Calculated properties

Within r²SCAN molecular dynamics, the recoil ejection of SiH2 from the surface of Si(110), with one H on each top Si atom, then modified (added H: 1.6 per nm²) (kick along the outward normal to the group SiH2 as a whole, which has 2 Si-Si bonds to the surface and whose Si lies 1.30 Å below the highest atom, 1.25 nm² cell at 0 K) (remark: not checked against measurements) is found to have an est. post-escape outward K.E. of SiH2 (recoil energy 6.839 eV) of 0.28 eV and an est. post-escape outward K.E. of SiH2 (recoil energy 7.703 eV) of 1.33 eV.